In5N2Sb3 [#44] (pressurized to 1 GPa) was studied in r2SCAN meta-GGA, where its lattice constant a equals 3.396 Å, its lattice constant b equals 24.46 Å, its lattice constant c equals 5.589 Å, its density equals 6.920 g/cm³, its mean distance to the nearest neighbour equals 2.475 Å and its shortest distance from In to its first shell of neighbours equals 2.122 Å.

Within HSE06 hybrid DFT, CsZnP [#187] (uniaxial [1-100] strain of -0.8%) is found to have a lattice constant a of 4.106 Å, a lattice constant c of 5.829 Å, a density of 4.450 g/cm³, a mean distance to the nearest neighbour of 2.830 Å, a shortest distance from Cs to its first shell of neighbours of 3.751 Å and a longest distance from Cs to its first shell of neighbours of 4.138 Å.

Within DFT (PBEsol), Fe6CAs2 [#162] (pressurized to 10 GPa) is found to have a lattice constant a of 4.531 Å, a lattice constant c of 5.666 Å, a density of 8.190 g/cm³, a mean distance to the nearest neighbour of 1.974 Å and a mean distance from the Fe site to its first shell of neighbours of 1.861 Å.

Ti2PtNiCu2Al2 [P-4m2] was studied in r2SCAN meta-GGA, where its lattice constant a equals 4.225 Å, its lattice constant c equals 6.094 Å, its density equals 8.100 g/cm³ and its mean distance to the nearest neighbour equals 2.583 Å.

Ca2RuBiO6 [#12] was studied in r2SCAN meta-GGA, where its lattice constant a equals 9.748 Å, its lattice constant b equals 5.761 Å, its lattice constant c equals 5.754 Å, its density equals 5.963 g/cm³, its mean distance to the nearest neighbour equals 2.074 Å and its β of the conventional cell equals 123.1 °.

VPtSe4 [#12] was studied in rev-vdW-DF2, where its lattice constant a equals 12.68 Å, its lattice constant b equals 3.580 Å, its lattice constant c equals 6.330 Å, its density equals 7.489 g/cm³, its mean distance to the nearest neighbour equals 2.520 Å and its β of the conventional cell equals 119.8 °.

Ge2MnSe4 [C2/m] (spins parallel) was studied in rev-vdW-DF2, where its lattice constant a equals 6.365 Å, its lattice constant b equals 3.675 Å, its lattice constant c equals 13.32 Å, its density equals 5.572 g/cm³ and its mean distance to the nearest neighbour equals 2.534 Å.

C8H24In2N2 [#14] was studied in HSE06+D3 (remark: doubtful: two programs disagree under rVV10), where its lattice constant a equals 7.372 Å, its lattice constant b equals 12.99 Å and its lattice constant c equals 7.256 Å.